First-principles data

Calculations on LaCu2Au (Cmcm, #63) with optB86b-vdW (remark: doubtful: it includes the strain energy of another functional's geometry) yield an enthalpy of mixing ΔH_mix from the P63/mmc end members LaAu3 and LaCu3 of -25.87 meV per atom.